First-principles data

- WSe2 (Pa-3), at 8 GPa: r2SCAN+rVV10 mass per unit volume 10.09 g cm⁻³, mean nearest-neighbour distance 2.501 angstrom, smallest separation between any tungsten atom and another atom 2.501 angstrom [observed: WSe2 (P63/mmc) at ambient pressure: density = 9.2 g/cm³]
- Cd2GeSiAs4 (P1): r2SCAN meta-GGA mass per unit volume 5.173 g cm⁻³, mean nearest-neighbour distance 2.425 angstrom, lattice parameter a 7.148 angstrom, length of lattice vector b 7.176 angstrom, unit-cell edge length c 8.315 angstrom, Cd-site bond length averaged over the 4 nearest neighbours 2.614 angstrom
- W2MoHfSi4 (Pmmm): r2SCAN meta-GGA mass per unit volume 10.45 g cm⁻³, mean nearest-neighbour distance 2.543 angstrom, lattice parameter a 3.333 angstrom, length of lattice vector b 4.609 angstrom, unit-cell edge length c 7.803 angstrom, Mo-site bond length averaged over the 4 nearest neighbours 2.498 angstrom
- ZrPbN2 (R-3m): r2SCAN meta-GGA mass per unit volume 9.146 g cm⁻³, mean nearest-neighbour distance 2.366 angstrom, lattice parameter a 3.360 angstrom, unit-cell edge length c 18.18 angstrom, Pb-site bond length averaged over the 6 nearest neighbours 2.706 angstrom